DFT results

ordered GaP<sub>0.875</sub>As<sub>0.125</sub> (Cm, monoclinic), neutral Ga vacancy defect (site 3 of 8), 32-site supercell, all Δμ = 0 relative to the elemental phases by r²SCAN+rVV10 -> formation energy 4.71 eV
ZrNb2N3 (R32), neutral Nb vacancy (site 2 of 2), 48-atom cell, from the pure elements by DFT (r2SCAN) -> formation energy 1.05 eV
CsGeO6I (P312), neutral Li interstitial, 27-atom cell, from the pure elements by DFT (LDA) (remark: doubtful: it includes the strain energy of another functional's geometry) -> formation energy -3.56 eV
TlRbClBr (P4/mmm, tetragonal), neutral Rb vacancy defect, 32-site supercell, all Δμ = 0 relative to the elemental phases by vdW-DF (remark: doubtful: it includes the strain energy of another functional's geometry) -> formation energy 4.49 eV
MgBa<sub>2</sub>P<sub>2</sub> (Ibam, orthorhombic), neutral interstitial Li, 30-site supercell, all Δμ = 0 relative to the elemental phases by DFT (LDA) (remark: doubtful: it includes the strain energy of another functional's geometry) -> formation energy 0.12 eV
RhLaSi<sub>3</sub> (I4mm, tetragonal), neutral La vacancy defect, 25-site supercell, all Δμ = 0 relative to the elemental phases by SevenNet-l3i5 (machine-learned potential) -> formation energy 3.69 eV
NbZr<sub>3</sub>S<sub>8</sub> (R-3m, rhombohedral), neutral S self-interstitial, 24-site supercell, all Δμ = 0 relative to the elemental phases by r²SCAN+rVV10 (remark: doubtful: it includes the strain energy of another functional's geometry) -> formation energy 0.88 eV
Mg3ScPt12 (P4/mmm), neutral Sc-on-Mg antisite (site 2 of 2), 32-atom cell, from the pure elements by PET-MAD-S 1.6 (machine-learned potential) -> formation energy -2.03 eV